Simulation summary

| Formula | Case | Functional | Remark | Result |
|---|---|---|---|---|
| In-Ga-Zn oxide (amorphous, 10:1:1 metal atomic ratio) | O atom (of a hydroxyl; neighbours In at 2.11 Å (which has 6 O), In at 2.13 Å (6 O); H at 0.973 Å; 0.97 Å from the defect) at interstitial H (charge +1; as a hydroxyl; nearest metals In at 2.6 Å, In at 2.6 Å, Ga at 2.7 Å, In at 3.1 Å and Zn at 3.2 Å) | r2SCAN ΔSCF | a learned potential made the glass; without the cell's charged background, about 0.2 eV higher per unit of positive charge | core-electron binding energy shift ΔCEBE of O 1s from the O mean in the defect-free film 2.13 eV |
| wurtzite Al0.75Sc0.25N with La on 8.33% of the cation sites | stress-free, one quasi-random Al32Sc12La4N48 cell | LDA | - | longitudinal bulk acoustic wave velocity along the c axis, open circuit 8.28 km/s |
| bare (110)-oriented tungsten surface | O atom (in C5O5W; bonded to C; one of 3 alike) of reacted W(CO)6 (split into C5O5W (on W) and CO (on W)), coverage 0.88 per nm² | r2SCAN+rVV10 | other products may be lower | oxygen–carbon bond length 1.14 Å; height above the topmost non-hydrogen atom of the adsorbate-free surface 4.5 Å |
| fragmentation of gaseous SO2Cl2⁺ to SO2Cl⁺ and a neutral Cl atom | - | ωB97M-V//ωB97X-D3(BJ) | not checked against measurements | 0 K dissociation energy 0.64 eV |